First-principles data

Crystal & Case & Functional & Remark & Result \\
\hline
α-cristobalite SiO2(101) surface with 4.9 single silanol groups per nm² & Hf atom (in C4H15HfN2O3Si; bonded to 3 O and N, and to 2 O of the surface) of the adsorbed product of the step Hf-O-H* + SiH(NMe2)3 → Hf-O-SiH(NMe2)2* + HNMe2 (earlier: HfCl4 binds at O-H and loses Cl as HCl, then H2O replaces the grafted group's Cl with OH, releasing HCl (three times)), adsorbed at an areal density of 0.61/nm² & PBEsol ΔSCF on r2SCAN+rVV10 geometries & not checked against measurements; the product may have lower forms; less sure for a transition metal in a compound & Hf 4f7/2 chemical shift referenced to the hafnium atom bonded to 4 Cl in the free HfCl4 molecule -1.70 eV \\
a-HfO2 functionalized with OH at 6.7 groups/nm² & surface Hf atom (bonded to 6 O, and to O of the adsorbate; 3.0 Å below the adsorbate-free surface's top heavy atom) beside the adsorbed product of the step O-H* + MoO2Cl2 → O-MoO2Cl* + HCl, adsorbed at an areal density of 0.84/nm² & HSE06 ΔSCF on r2SCAN+rVV10 geometries & its lab check passed, but had no case like this; one small patch, and a learned potential made the glass; the product may have lower forms; less sure for a transition metal in a compound & Hf 4f7/2 chemical shift referenced to the substrate's own Hf 4f7/2 line 0.52 eV \\
bare Ru(0001) & Hf atom (in C10H10ClHf; bonded to 10 C and Cl, and to 3 Ru of the surface) of reacted HfCp2Cl2 (split into C10H10ClHf (on Ru) and Cl (on Ru)), coverage 0.99 per nm² & RPBE ΔSCF on r2SCAN+rVV10 geometries & not checked against measurements; other products may be lower; less sure for a transition metal in a compound & core-level Hf 4f7/2 binding-energy shift (relative to Hf bonded to 2 Cl and 10 C in gaseous HfCp2Cl2, after adding the adsorbate-free surface's work function) -1.52 eV \\
gaseous tetrakis(diethylamido)hafnium (Hf(NEt2)4) & Hf atom (bonded to 4 N), in the isolated-molecule limit & r2SCAN ΔSCF on r2SCAN+rVV10 geometries & its lab check passed, but lacked some of these elements; less sure for a transition metal in a compound & Hf 4f7/2 chemical shift referenced to the hafnium atom bonded to 4 Cl in the free HfCl4 molecule -4.22 eV; initial-state Hf 4f7/2 chemical shift referenced to Hf bonded to 4 Cl atoms in the free HfCl4 molecule -3.67 eV; screening term in ΔEB(Hf 4f7/2) relative to Hf bound to 4 Cl in HfCl4(g) -0.55 eV \\
bare TiN(100) & Hf atom (in Cl2Hf; bonded to 2 Cl, and to N of the surface) of the adsorbed product of the step HfCl3* → HfCl2* + Cl* (earlier: HfCl4 dissociates at its bond to Cl), coverage 0.86 per nm² & PBEsol ΔSCF on r2SCAN+rVV10 geometries & not checked against measurements; the product may have lower forms; less sure for a transition metal in a compound & ΔBE(Hf 4f7/2) vs. Hf bonded to 4 Cl in gas-phase HfCl4, after adding the work function Φ of the adsorbate-free surface -5.95 eV \\
(10-10)-oriented β-Si3N4 with surface concentrations of 4.5 × 10¹⁴ NH2/cm² and 4.5 × 10¹⁴ NH/cm² & Hf atom (bonded to 4 Cl, and to 2 N of the surface) of intact adsorbed HfCl4, adsorbed at an areal density of 0.76/nm² & HSE06 ΔSCF on r2SCAN+rVV10 geometries & not checked against measurements; less sure for a transition metal in a compound & Hf 4f7/2 chemical shift referenced to the hafnium atom bonded to 4 Cl in the free HfCl4 molecule -3.14 eV \\
OH- and H-passivated Si(100)-2×1 (one of each per dimer, OH lining one side of the row and H the other) & Hf atom (in C12H33HfN4; bonded to 4 N, and to O of the surface) of reacted Hf(NEtMe)4 (turned into C12H33HfN4 (with H from the slab, on O)), adsorbed at an areal density of 0.42/nm² & HSE06 ΔSCF on r2SCAN+rVV10 geometries & not checked against measurements; other products may be lower; less sure, as electrons probably drifted into a level that the hole pulls down; less sure for a transition metal in a compound & ΔBE(Hf 4f7/2) vs. Hf bonded to 4 N in Hf(NEtMe)4(g) -0.08 eV \\
clean W(110) surface & Hf atom (bonded to 3 N and 5 C) of intact adsorbed HfCp(NMe2)3, adsorbed at an areal density of 0.88/nm² & r2SCAN ΔSCF on r2SCAN+rVV10 geometries & not checked against measurements; less sure for a transition metal in a compound & core-level Hf 4f7/2 binding-energy shift (relative to Hf bonded to 3 N and 5 C in gaseous HfCp(NMe2)3, after adding the adsorbate-free surface's work function) 0.18 eV; initial-state part of the Hf 4f7/2 shift (relative to Hf bonded to 3 N and 5 C in gaseous HfCp(NMe2)3, after adding the adsorbate-free surface's work function) 2.74 eV; final-state (screening) part of the Hf 4f7/2 shift (relative to Hf bonded to 3 N and 5 C in gaseous HfCp(NMe2)3, after adding the adsorbate-free surface's work function) -2.56 eV \\
4H-SiC(0001) surface whose top silicon atoms each carry one chemisorbed OH & Hf atom (in Cl3Hf; bonded to 3 Cl, and to 3 O of the surface) of the adsorbed product of the step O-H* + HfCl4 → O-HfCl3* + HCl, adsorbed at an areal density of 1.02/nm² & r2SCAN ΔSCF on r2SCAN+rVV10 geometries & not checked against measurements; an idealized termination; the product may have lower forms; less sure for a transition metal in a compound & Hf 4f7/2 chemical shift referenced to the hafnium atom bonded to 4 Cl in the free HfCl4 molecule -2.49 eV; initial-state Hf 4f7/2 chemical shift referenced to Hf bonded to 4 Cl atoms in the free HfCl4 molecule -1.29 eV; screening term in ΔEB(Hf 4f7/2) relative to Hf bound to 4 Cl in HfCl4(g) -1.20 eV \\
hydroxylated (0001) surface of α-Al2O3 with a bridging OH density of 15.3 nm⁻² & Hf atom (in H2HfO2; bonded to 2 O, and to 3 O of the surface) of the adsorbed product of the step O-H* + O-Hf(OH)3* → (O)2Hf(OH)2* + H2O (earlier: HfCl4 binds at O-H and loses Cl as HCl, then H2O replaces the grafted group's Cl with OH, releasing HCl (three times)), adsorbed at an areal density of 0.73/nm² & PBEsol ΔSCF on r2SCAN+rVV10 geometries & not checked against measurements; the product may have lower forms; less sure for a transition metal in a compound & Hf 4f7/2 chemical shift referenced to the hafnium atom bonded to 4 Cl in the free HfCl4 molecule -4.06 eV \\